Simulation summary

With PBEsol + Boltzmann transport with electron-phonon scattering, we obtain for Heusler LuNi2Sn (Fm-3m) (remark: the same calculation in r2SCAN missed its lab check) an electron-phonon resistivity ρe-ph at T = 295 K of 40.5 μΩ cm and an electron mean free path λ at 295 K, from the ρλ product and the phonon-limited resistivity of 2.97 nm.
With HSE06, we obtain for an N dangling bond (backed by three Ga) near the interface of Si3N4 on the polar faces of GaN (at a depth of 1.1 Å in GaN, measured from interface 2 between its N face (000-1) and Si3N4) (remark: one site in one model; this method failed its lab check on Si and SiC) a 0/-1 CTL relative to the GaN VBM of 1.37 eV, an energy from the 0/-1 defect transition level up to the GaN CBM of 1.84 eV, an Et − Ev (0/-1), a-Si3N4 of 1.09 eV and an E_CBM(a-Si3N4) − ε(0/-1) of 3.35 eV.
Calculations on the aqueous conversion of [Ru(C2H6NO)(H2O)4]²⁺ (octahedral, doublet, ligand bound by 1 alcohol O and 1 amine N) to [Ru(C2H7NO)(OH)(H2O)4]²⁺ (octahedral, doublet, ligand bound by 1 amine N, protonated at alcohol O) (balanced by liquid water; ligand, in any protonation state: ethanolamine) with PBE0-D3(BJ)/SMD//B3LYP-D4 with no outer waters (remark: not checked against measurements) yield a ΔG° at 25 °C of 24.9 kJ mol⁻¹.
With rev-vdW-DF2, we obtain for the reaction H2* → 2 H* on Ir(111) precovered with 2.5 (MeCp) per nm² (surface cell area 1.61 nm²) (remark: not checked against measurements) a ΔrE for separately adsorbed species of -0.81 eV.
With r2SCAN+rVV10, we obtain for the clean ZrN(100) surface with an adsorbed Rh_5 cluster (adsorbed without reacting with the surface) (remark: this method missed its lab check) an energy of the heaped or upright form less the flat-lying form of -0.73 eV.
With PBEsol + Boltzmann transport with a constant mean free path, we obtain for fcc niobium dihydride (at the r2SCAN equilibrium geometry) (remark: the same calculation in r2SCAN missed its lab check) an initial slope dρ_H/dB of the ordinary Hall resistivity at 295 K (negative if electron-like) of -1.34 ×10⁻¹⁰ m³/C.
With HSE06, we obtain for a Co interstitial in α-aluminum(III) oxide (R-3c) (global-minimum configuration found for each charge state) (remark: not checked against measurements) a (2+/+) charge transition level above the VBM of 3.57 eV, a pressure coefficient of ε(+2/+1) − EV of -13 meV/GPa and a d[EC − ε(+2/+1)]/dP of 64 meV/GPa.
With a collision-limit estimate on ωB97M(2)//PBE0-D3(BJ), we obtain for the gas-phase reaction InMe3(NHMe2) → InMe3 + HNMe2 (remark: not checked against measurements) an upper-limit estimate of log10(k∞ / s⁻¹) at T = 200 °C of 9.5, an upper-limit estimate of log10(k∞ / s⁻¹) at T = 300 °C of 11.0 and an upper-limit estimate of log10(k∞ / s⁻¹) at T = 400 °C of 12.0.
With r2SCAN-D4//ωB97X-D3(BJ), we obtain for gaseous TeOBr⁻ (singlet, anion of: bromooxotellurium) (remark: a ground state's spin is unsure) an electronic energy difference (triplet minus singlet) of -0.09 eV.
With PBEsol ΔSCF on r2SCAN+rVV10 geometries, we obtain for a surface O atom (bonded to 2 H and Zn; donating an H bond to O, donating an H bond to S; 0.6 Å above the adsorbate-free surface's top heavy atom) beside reacted EtSH (split into C2H5S (on Zn) and H (on O)) on hydroxylated wurtzite ZnO(0001), with 5.6 bridging OH per nm² (coverage 0.92 per nm²) (remark: its lab check passed, but had no case like this; the slab has an unscreened polarization field; the slab's own field lowers the top's lines by roughly 0.2 eV against the substrate's; other products may be lower) a BE(O 1s) relative to E_vac of the surface prior to adsorption (single-line experimental calibration) of 535.83 eV and a XPS chemical shift of O 1s from the substrate component of 2.30 eV.
With HSE06 on r2SCAN geometries, we obtain for a Zn atom (bonded to 4 O; 2.49 Å from the defect) at an O vacancy holding two H (charge +2; as one H on metal and a hydroxyl; the missing O was bonded to 1 Ga and 2 Zn; nearest metals Ga at 1.8 Å, Zn at 1.9 Å, Zn at 2.9 Å, Ga at 3.3 Å and Zn at 3.4 Å) in amorphous oxide with a metal composition of In:Ga:Zn = 1:1:4 (remark: such values missed their lab check; a learned potential made the glass; the sign means little, as η is near 1) a ⁶⁷Zn quadrupole coupling C_Q (eQV_zz/h) of -12.7 MHz.
Calculations on gaseous (CH3)2SiHOSiH(CH2)CH3 with ωB97M-V//ωB97X-D3(BJ) (remark: not checked against measurements) yield an adiabatic ionization potential with rearrangement of the cation of 5.43 eV.
With ωB97M-V//ωB97X-D3(BJ), we obtain for the gas-phase electron-impact dissociative ionization e + Ta(OH)3 → Ta(OH)2⁺ + OH + 2e (remark: not checked against measurements; a ground state's spin is unsure) a thermochemical threshold Eth(0 K) of 12.31 eV.
With GGA-PBEsol, we obtain for Ni diffusion along the Σ9 (114)[1-10] symmetric tilt grain boundary in bcc W (remark: the same calculation in r2SCAN missed its lab check) a Ni_W–V_W pair migration barrier along [1-10] of 1.97 eV, a Ni_W–V_W pair migration barrier along [22-1] of 2.96 eV and an Em of the Ni interstitial/interstitialcy along [1-10] of 1.83 eV.
Calculations on a N interstitial in diamond (carbon) (charge-neutral paramagnetic centers with 1 unpaired electron, N_def = 1×10^20 cm^-3) with r2SCAN + T-matrix and Boltzmann transport (remark: this method missed its lab check; leaves out scattering by the defect's spin or reorientation) yield an avg. phonon-defect scattering rate (ΔIFC only, f = 4 THz) of 0.16 ns⁻¹, an avg. phonon-defect scattering rate (ΔIFC only, f = 6 THz) of 0.90 ns⁻¹, an avg. phonon-defect scattering rate (ΔIFC only, f = 8 THz) of 3.3 ns⁻¹, an avg. phonon-defect scattering rate (ΔIFC only, f = 12 THz) of 28 ns⁻¹, an avg. phonon-defect scattering rate (ΔIFC only, f = 16 THz) of 110 ns⁻¹ and an avg. phonon-defect scattering rate (ΔIFC only, f = 24 THz) of 84 ns⁻¹.
Calculations on an O vacancy adjacent to N incorporated on the O sublattice in monoclinic zirconium(IV) oxide (global-minimum configuration found for each charge state) with DD-r2SCAN (remark: not checked against measurements) yield a relaxation volume in charge state +1 with the Fermi level at the valence band maximum of 1.0 Å^3, a relaxation volume ΔV_rel of the +1 charge state, Fermi energy at the conduction band edge of 1.3 Å^3, a strain derivative of the defect formation energy, dE_f/dε, for biaxial tension in the (001) plane, q = +1, EF at the VBM of 26 meV/% and a rate of change of formation energy with axial tensile strain, stress applied along [100] only, charge +1, electron chemical potential at the valence band maximum of 11 meV/%.